RPBE gives Cu at the symmetric Σ7 (21-30)[0001] tilt GB in hexagonal close-packed Ru (number of solute atoms per unit GB area = 1.64 nm⁻²) (remark: the same calculation in r2SCAN missed its lab check) a segregation energy from its most stable site in bulk Ru (negative if bound) (most stable site) of -0.62 eV.